Calculated properties

Ir4Hg3Si in I4/mmm / DFT-HSE06 / density of electronic states g(E) within roughly 0.2 eV on either side of the Fermi level: 0.376 states/eV per atom
Ca2MgRhO6 in R-3 / DFT-PBEsol (remark: not the ground state) / density of electronic states g(E) within roughly 0.2 eV on either side of the Fermi level: 0.745 states/eV per atom / largest atomic spin magnetic moment: 0.000 Bohr magnetons
MgTi3N in Pm-3m / MS0 / density of electronic states g(E) within roughly 0.2 eV on either side of the Fermi level: 0.613 states/eV per atom
MgSnBi2 in Pmmn / DFT-PBEsol / density of electronic states g(E) within roughly 0.2 eV on either side of the Fermi level: 0.393 states/eV per atom
Ca2Au2Ag3 in C2/m / optB86b-vdW / density of electronic states g(E) within roughly 0.2 eV on either side of the Fermi level: 0.300 states/eV per atom
famatinite Cu3SbS4 in I-42m, uniaxial strain ε = -1.6% along [110] / DFT (LDA) / density of electronic states g(E) within roughly 0.2 eV on either side of the Fermi level: 0.171 states/eV per atom
Cs2NaVI6 in P-3m1 / MS0 (remark: doubtful: the average over energy may be far from the value at the Fermi level itself, and can even change the other way) / density of electronic states g(E) within roughly 0.2 eV on either side of the Fermi level: 0.527 states/eV per atom
Au4Ag4Ge in I4/mmm / r2SCAN+SOC / density of electronic states g(E) within roughly 0.2 eV on either side of the Fermi level: 0.291 states/eV per atom
FeCo2Rh in I-4m2 / DFT (LDA) / density of electronic states g(E) within roughly 0.2 eV on either side of the Fermi level: 1.791 states/eV per atom / average electron speed at the Fermi level: 2.181 10⁵ m/s / spin polarization ratio near the Fermi energy: 17.27 % / largest atomic spin magnetic moment: 2.119 Bohr magnetons
NbRu2Zn in Fm-3m, with the lattice vectors of WRu2Zn / DFT-HSE06 / density of electronic states g(E) within roughly 0.2 eV on either side of the Fermi level: 0.612 states/eV per atom / average electron speed at the Fermi level: 4.670 10⁵ m/s / shear modulus (VRH average): 109.1 GPa / isotropic Young's modulus in the Voigt–Reuss–Hill (VRH) scheme: 289.6 GPa / elastic stiffness coefficient c11: 391.4 GPa / elastic stiffness coefficient c12: 223.9 GPa
VWSiC3 in P3m1 / WC / density of electronic states g(E) within roughly 0.2 eV on either side of the Fermi level: 0.447 states/eV per atom
MgSr in Pm-3m / WC / density of electronic states g(E) within roughly 0.2 eV on either side of the Fermi level: 0.909 states/eV per atom / average electron speed at the Fermi level: 4.665 10⁵ m/s
Sc2Ti2CrAl3 in I-4m2 / DFT-PBEsol / density of electronic states g(E) within roughly 0.2 eV on either side of the Fermi level: 0.581 states/eV per atom
ordered Si2.5Sn1.5C in Cm, +2% strain along the [010] axis, no transverse cell relaxation / DFT-PBEsol / density of electronic states g(E) within roughly 0.2 eV on either side of the Fermi level: 0.199 states/eV per atom
MgPt4PdSb in P4/mmm / DFT-PBEsol / density of electronic states g(E) within roughly 0.2 eV on either side of the Fermi level: 0.374 states/eV per atom
In4AlN4Sb in R3m, biaxially strained by +1% in the (0001) plane / DFT-r2SCAN / density of electronic states g(E) within roughly 0.2 eV on either side of the Fermi level: 0.137 states/eV per atom / E_strained − E_unstrained: 2.193 meV atom⁻¹ / mean in-plane stress σ_∥ (positive = tensile): 2.114 GPa
WSn2S5Se in Cm / r2SCAN+rVV10 / density of electronic states g(E) within roughly 0.2 eV on either side of the Fermi level: 0.215 states/eV per atom
Ca3YTe4 in Cmmm / HSEsol / density of electronic states g(E) within roughly 0.2 eV on either side of the Fermi level: 0.239 states/eV per atom
Ta5Mn4Ni in P4/mmm, pressurized to 16 GPa / mBEEF / density of electronic states g(E) within roughly 0.2 eV on either side of the Fermi level: 0.549 states/eV per atom
RuFeCoGa in F-43m / HISS / density of electronic states g(E) within roughly 0.2 eV on either side of the Fermi level: 0.500 states/eV per atom / spin polarization ratio near the Fermi energy: -65.77 % / largest atomic spin magnetic moment: 3.417 Bohr magnetons
MoTaS4 in P-6m2 / r2SCAN+rVV10 / density of electronic states g(E) within roughly 0.2 eV on either side of the Fermi level: 0.389 states/eV per atom
Fe4NiGa2 in R-3m / DFT-r2SCAN / density of electronic states g(E) within roughly 0.2 eV on either side of the Fermi level: 0.481 states/eV per atom / spin polarization ratio near the Fermi energy: -23.15 % / largest atomic spin magnetic moment: 2.619 Bohr magnetons
Au4Zn2Al in I4/mmm, biaxially strained by +2.4% in the (001) plane / revTPSS / density of electronic states g(E) within roughly 0.2 eV on either side of the Fermi level: 0.298 states/eV per atom
Sr2Cu2Al in R-3m, +2.4% biaxial strain in the (0001) plane, other dimensions held / r2SCAN+SOC / density of electronic states g(E) within roughly 0.2 eV on either side of the Fermi level: 0.646 states/eV per atom / E_strained − E_unstrained: 11.88 meV atom⁻¹ / mean in-plane stress σ_∥ (positive = tensile): 2.545 GPa